{"formula": "HfTh₂O₃I₆", "sg": "Cm, no. 8", "xc": "r2SCAN+D3(BJ)", "average electron effective mass [m₀]": 0.64}
{"formula": "KAgO₂ (potassium silver oxide)", "sg": "C2/m, no. 12", "xc": "r2SCAN", "average electron effective mass [m₀]": 0.89}
{"formula": "MgHgSn₂AsP₃", "sg": "P1, no. 1", "xc": "PBEsol", "average electron effective mass [m₀]": 0.04}
{"formula": "Mg₂PbSiSb₄", "sg": "I-4, no. 82", "xc": "TASK", "average electron effective mass [m₀]": 0.31}
{"formula": "CaThBr₆ (calcium thorium bromide)", "sg": "C2/m, no. 12", "xc": "rVV10", "remark": "doubtful", "average electron effective mass [m₀]": 1.83}
{"formula": "NaAcPH", "sg": "P4/nmm, no. 129", "xc": "r2SCAN", "average electron effective mass [m₀]": 0.38}
{"formula": "Hg₂Mg₂STe₂Se", "sg": "Amm2, no. 38", "xc": "PBEsol", "average electron effective mass [m₀]": 0.07}
{"formula": "Al₂BPAs₂", "sg": "P3m1, no. 156", "xc": "mBJ", "average electron effective mass [m₀]": 0.22}